DFT results

Formula; Case; Functional; Remark; Initial-state average ICOHP of the back bonds to Ti left unbroken, for surface O that gains 2 added H neighbors [eV]; ⟨ICOHP⟩ of intact O–Ti backbonds, after modification, surface O with 2 added H [eV]
fluorinated anatase-phase TiO2(001) with 4.7 nm⁻² terminal F, after adsorbing 3.1 nm⁻² of HF; in-plane supercell area: 1.28 nm2; r2SCAN+rVV10; "a rebuilt layer, which a real surface needn't reach; from a provisional projection"; -5.91; -2.53